* amorphous phase of In-Ga-Zn-O with 2:3:1 cation stoichiometry, O atom (bonded to 2 Ga and 2 Zn; 2.73 Å from the defect) at interstitial H (charge -1; as H on metal; nearest metals Zn at 1.6 Å, Ga at 2.6 Å, Ga at 2.7 Å, Ga at 3.1 Å and Ga at 3.1 Å): HSE06 on r2SCAN geometries (remark: such values missed their lab check; a learned potential made the glass; usually not the lowest form at this charge) quadrupole coupling C_Q of ¹⁷O -3.21 MHz
* gas-phase reaction Al(acac)I2 → Al(CH3)I2 + CH3C(O)CHCO, acac: acetylacetonate: CCSD(T)//PBE0-D3(BJ) (remark: not checked against measurements) reaction enthalpy at 298 K 355.6 kJ/mol
* anatase TiO2 co-doped with 1 Al on Ti and 1 Cl on O sites per 16 formula units, lowest arrangement found, stress-free, space group P1, the ideal anatase cell's axes a ≤ b: LDA (remark: not checked against measurements) lattice constant a 3.728 Å, lattice constant b 3.787 Å, lattice constant c 9.454 Å, volume per formula unit 33.37 Å³, largest deviation of a cell angle from 90° 0.2 degrees
* monoclinic (P21/c) ZrO2 with uncompensated vacancies on 3.12% of the O sites, stress-free, Zr32O62 cell: LDA (remark: not checked against measurements) shortest edge of the pseudocubic cell 5.080 Å, middle edge of the pseudocubic cell 5.183 Å, longest edge of the pseudocubic cell 5.226 Å
* rutile SnO2 in P42/mnm, Be on Sn's site, in the growth that favours it most, with chemical potentials relative to the elements of -4.85 eV for Be and -3.41 eV for Sn: r2SCAN with HSE06 band edges + a polaron self-interaction correction (remark: not checked against measurements) formation energy with Fermi level at valence band top (charge -1) 6.83 eV
* (2×1)-reconstructed Si(100) surface with one NH2/H pair on every dimer and all NH2 on the same side of the row, etch step (*Si)2(*SiH)Si(NH2) + HF(g) → (*Si)2SiF(NH2) + *SiH2 (HF breaking the Si-Si dimer bond), 1.18 nm² cell: rev-vdW-DF2//r2SCAN+rVV10 (remark: not checked against measurements) adsorption energy before reaction (negative if bound) -0.78 eV, reaction energy (from the separated reactants to the product) -1.40 eV
* CH2CHCCH* on the Si-terminated hexagonal MoSi2(10-11) surface: rev-vdW-DF2 (remark: this method missed its lab check) adsorption energy (negative if bound) -3.57 eV, formation energy (against CH4(g) and H2(g)) 3.33 eV
* β-gallium oxide in #12, vacancy–Li complex (VO–LiGa), in its lowest form at each charge: HSE06 (remark: the supercell may bias an open shell's anisotropy; not checked against measurements) change in formation energy at a hydrostatic volume change of -1.5% (charge +2, Fermi level at the valence band top) 85 meV, change in formation energy at a hydrostatic volume change of +1.5% (charge +2, Fermi level at the valence band top) -100 meV, change in formation energy at -2% biaxial strain in the (001) plane (charge +2, Fermi level at the valence band top) 202 meV, change in formation energy at +2% biaxial strain in the (001) plane (charge +2, Fermi level at the valence band top) -182 meV, change in formation energy at -1% strain under uniaxial stress along [100] (charge +2, Fermi level at the valence band top) 36 meV, change in formation energy at +1% strain under uniaxial stress along [100] (charge +2, Fermi level at the valence band top) -45 meV
* the gas-phase dissociative ionization e⁻ + W(SiMe3)F5 → WF5 + SiMe3⁺ + 2 e⁻: ωB97M-V//ωB97X-D3(BJ) (remark: not checked against measurements) thermochemical threshold energy at 0 K 8.01 eV
* the gas-phase dissociation SiH(NSi2H6)⁺ → SiH + NSi2H6⁺ (rearranged): ωB97M-V//ωB97X-D3(BJ) (remark: not checked against measurements) dissociation energy at 0 K 2.24 eV
* Te impurity at the Σ5 (210)[001] symmetric tilt grain boundary in face-centered cubic Ag, one solute atom per 0.75 nm²: PBEsol (remark: the same calculation in r2SCAN missed its lab check) segregation energy from a substitutional site in bulk Ag (negative if bound) (most stable site) -0.65 eV
* α-cristobalite SiO2(101) with 4.9 single silanols per nm², etch step (*O)3Si(CH3) + H2O(g) → (*O)2Si(CH3)(OH) + *OH (H2O breaking the Si-O back bond), 1.63 nm² cell: HSE06-D3(BJ)//r2SCAN+rVV10 with a CCSD(T) cluster correction (remark: not checked against measurements) adsorption energy before reaction (negative if bound) -0.55 eV, reaction energy (from the separated reactants to the product) 0.07 eV
* one CO2 molecule on free-standing monolayer h-BN with a ten-atom hole (two fused rings) whose 8 rim atoms each carry one H, the relaxed defect's two sides differ, and one is called the upper, at the transition state for passing through: r2SCAN+rVV10 height of its centre of mass above the sheet's mid-plane -0.36 Å, lateral distance of its centre of mass from the defect's centre 0.17 Å, acute angle between the molecule's axis and the sheet's normal 31 degrees, Bader charge of the molecule -0.04 e, shortest distance from the molecule's C to the sheet's H 2.45 Å, shortest distance from the molecule's O to the sheet's H 2.48 Å
* Lu7Te in #63, r2SCAN structure, axes a < b < c: r2SCAN + Boltzmann transport with a constant relaxation time (remark: this method missed its lab check on Hall coefficients for a constant mean free path; a lower, magnetic state may exist; so anisotropic that a polycrystal's value can lie far from the mean) ordinary weak-field Hall coefficient at 295 K (negative if electron-like) (field along a) -23.9 ×10⁻¹⁰ m³/C, ordinary weak-field Hall coefficient at 295 K (negative if electron-like) (field along b) -0.276 ×10⁻¹⁰ m³/C, ordinary weak-field Hall coefficient at 295 K (negative if electron-like) (field along c) -5.22 ×10⁻¹⁰ m³/C, ordinary weak-field Hall coefficient at 295 K (negative if electron-like) (averaged over directions) -9.78 ×10⁻¹⁰ m³/C
* bare TiN(100), ordered monolayer of the sulfonic acid C12H26O3S (R-SO3H → RSO3* + ½ H2, R = dodecyl), 3.74 molecules per nm², 1 per cell: rev-vdW-DF2 (remark: this kind of calculation missed its lab check; such tilts were far too large) tilt of the tails from the surface normal 53 degrees
* Zn(Me-amd) adsorbed on Ni(111), Me-amd: N,N'-dimethylacetamidinate: rev-vdW-DF2 (remark: this method missed its lab check; some starts fell apart, so it may be short-lived) formation energy (against Zn(s), CH4(g), NH3(g) and H2(g)) 3.17 eV
* amorphous In-Ga-Zn oxide (In:Ga:Zn = 1:3:2), Ga atom (bonded to 4 O at 1.83 to 1.91 Å), defect-free, quenched sample 2: r2SCAN with semicore states (remark: such values missed their lab check; a learned potential made the glass) quadrupole coupling C_Q of ⁷¹Ga -15.9 MHz
* β-silicon nitride in #176, As substituting for N (AsN), on the N site with 3 Si neighbours at a mean 1.74 Å, net spin 1 μB at charge +1 and 0 μB at charge 0, in a metastable form at charge +1: DD-r2SCAN (remark: one charge is never the lowest (negative U); such values missed their lab check) vertical emission energy if radiative (electron capture at charge +1) 4.06 eV, vertical photoionization energy (electron release from charge 0) 6.63 eV, vertical emission energy if radiative (hole capture at charge 0) 0.32 eV, vertical photoionization energy (hole release from charge +1) 2.89 eV
* Cl dopant at the O site of amorphous In-Ga-O with cation ratio In:Ga = 2:1, charge -1, as a chloride ion, with two electrons trapped near it, with Cl bonded to In at 2.48 Å, In at 2.49 Å, In at 2.63 Å: r2SCAN (remark: a learned potential made the glass; in a larger cell the conduction band may take its electrons) highest harmonic wavenumber of the defect's atoms, with the host held 309 cm-1, Bader charge of that Cl -0.65 e
* TiO2 (anatase, 8 f.u. cell, 3 Zr in place of Ti), one quasi-random cell, stress-free: HSE06 on r2SCAN+rVV10 geometries (remark: the same calculation in r2SCAN+rVV10 missed its lab check; these methods wrongly put other TiO2 phases below rutile) energy relative to the rutile phase -100.4 meV per formula unit
* Zr(NMe2)4 adsorbed on bare α-Al2O3(0001), coverage 0.73 per nm², intact: r2SCAN+rVV10 shortest bond from adsorbate Zr to surface O 2.37 Å, shortest bond from adsorbate N to surface Al 1.89 Å, largest change in Zr-N bond length on adsorption 0.295 Å, largest change in C-N bond length on adsorption 0.041 Å, largest change in C-H bond length on adsorption -0.016 Å
* reaction CHCHCCH2O* + O* → CCHCCH2O* + OH* on the Ru(10-11) surface: harmonic transition-state theory on rev-vdW-DF2 (remark: this method missed its lab check on barriers) log10 of the forward rate constant in s⁻¹ (200 °C, per site at unit coverages) 0.1, log10 of the forward rate constant in s⁻¹ (300 °C, per site at unit coverages) 2.4, log10 of the forward rate constant in s⁻¹ (400 °C, per site at unit coverages) 4.0, log10 of the backward rate constant in s⁻¹ (300 °C, per site at unit coverages) 5.9
* isolated slab with 4 metal-atom layers built from bulk P42/nmc Hf0.5Zr0.5O2 in the (001) orientation, indexed on a 3.6 × 3.6 × 5.2 Å cell, Hf and Zr in alternate planes, with 2 H2O taken up on each face per 26 Å² cell: r2SCAN+rVV10 (remark: not checked against measurements; it may have no barrier to the lower form; sensitive to the arrangement of H; only metastable) mean bond length in cation layer 1 (counted from the face with the higher vacuum level) 2.188 Å, mean bond length in cation layer 2 (counted from the face with the higher vacuum level) 2.138 Å, mean bond length in cation layer 3 (counted from the face with the higher vacuum level) 2.164 Å, mean bond length in cation layer 4 (counted from the face with the higher vacuum level) 2.178 Å
* the reaction SiH3SiH* → SiH3* + SiH* on Si-terminated NbSi2(10-12): r2SCAN+rVV10//rev-vdW-DF2 (remark: not checked against measurements) reaction energy (each species adsorbed separately) -0.35 eV